First-principles data

r2SCAN+rVV10 predicts that cubic SrO(100) covered by fcc Ag(100) has a shortest interatomic distance across the interface of 2.61 angstrom and a dipole potential step across the interface of 1.86 eV.